## Zr4GaC2 (Cmcm), (001) surface
r2SCAN meta-GGA results
surface energy: 1.96 J/m²

## NbF4 (I4/mmm, tetragonal)
r2SCAN+rVV10 results
density: 4.29 g/cm³
energy above competing phases: 21 meV/atom
cohesive energy: 5.31 eV/atom
measured: density 4.01 g/cm³ (powder, directly observed density)

## Y4TeS3 (P6_3/mmc, hexagonal)
r2SCAN meta-GGA results
share of the equilibrium shape on {0001}: 6.4 %

## GdHg5 (Cmmm, orthorhombic)
r2SCAN meta-GGA results
energy of formation: -0.27 eV per atom

## Y4Zr3O12 (P-1, triclinic)
an optimally tuned hybrid with spin-orbit coupling results
calculated band gap: 6.51 eV

## Y2NiBi4 (P-4m2)
r2SCAN+rVV10 results
net moment: 0.00 μB per atom

## Ba6CaHf(BO3)6 (R-3, rhombohedral)
r2SCAN meta-GGA results
energy of formation: -3.12 eV per atom

## Mg15CdTe8S8 (C2)
HSEsol results
net moment: 0.00 μB per atom

## (010) Ca2PN3 surface (Cmce, orthorhombic)
r2SCAN meta-GGA results
ionization potential: 2.30 eV

## Sr2Mg(PO4)2 (P21/c)
r2SCAN meta-GGA results
density: 3.75 g/cm³
energy above competing phases: 3 meV/atom
cohesive energy: 5.73 eV/atom

## stannite Cu2ZnSiTe4 (I-42m, tetragonal)
r2SCAN+rVV10, for its lowest face results
surface energy: 0.52 J/m²
ionisation energy of the face: 4.68 eV

## Ba5Sb2O2 (P4/mmm, tetragonal)
r2SCAN meta-GGA results
remark: no self-trapped carrier was found
hole self-trapping energy: 0.00 eV

## CuBS2 (I-42d, tetragonal)
r2SCAN meta-GGA results
density: 4.09 g/cm³
energy above competing phases: -15 meV/atom
cohesive energy: 4.43 eV/atom

## (0001) ScMgAu2Si2 surface (P-6m2, hexagonal)
r2SCAN meta-GGA results
adsorption energy of H by r2SCAN: -0.16 eV
adsorption energy of S by r2SCAN: -2.40 eV
adsorption energy of H less that of S by r2SCAN: 2.24 eV

## NaV4O9 (Pc, monoclinic)
r2SCAN+U results
density: 3.67 g/cm³
energy above competing phases: 48 meV/atom

## (10-1) C6H12O surface (Pc, monoclinic)
r2SCAN+rVV10 results
surface energy: 0.20 J/m²